Computed values

compound & case & method & remark & standard reduction potential vs SHE [V] \\
\hline
reduction half-reaction of [Cu(C$_6$H$_5$O$_3$)(H$_2$O)$_4$]⁺ in aqueous solution, [Cu(C$_6$H$_5$O$_3$)(H$_2$O)$_4$]⁺ + e⁻ → [Cu(C$_6$H$_5$O$_3$)(H$_2$O)] + 3 H$_2$O & ligand, in any protonation state: maltolate & ωB97M-V/C-PCM//B3LYP-D4 with no outer waters and a literature proton hydration energy & the same calculation in ωB97M-V/SMD missed its lab check & 0.28 \\
aqueous redox couple [TeOF$_5$(OH)]²⁻/[TeF$_5$(OH)]²⁻, written as [TeOF$_5$(OH)]²⁻ + 2 H⁺ + 2 e⁻ ⇌ [TeF$_5$(OH)]²⁻ + H$_2$O & - & ωB97M-V/SMD//B3LYP-D4 with 12 explicit outer waters & the method's mean absolute error on like measurements is 0.19 V & 1.37 \\
one-electron, one-H⁺ reduction of [WO$_2$Cl(OH)(H$_2$O)$_2$] to [WOCl(OH)$_2$(H$_2$O)$_2$] in aqueous solution & - & PBE0-D3(BJ)/SMD//B3LYP-D4 with 12 explicit outer waters & the method's mean absolute error on like measurements is 0.19 V & -0.32 \\
aqueous half-reaction [Cu(C$_5$H$_{10}$NO$_2$S)(H$_2$O)$_3$]⁺ + e⁻ → [Cu(C$_5$H$_{10}$NO$_2$S)(H$_2$O)$_2$] + H$_2$O & ligand, in any protonation state: L-methioninate & ωB97M-V/SMD//B3LYP-D4 with 12 explicit outer waters & the method's mean absolute error on like measurements is 0.19 V & 0.03 \\